First-principles data

When NaSbSe2 (R-3m) is calculated with r²SCAN, the cell volume per atom is 25.8 Å3/atom.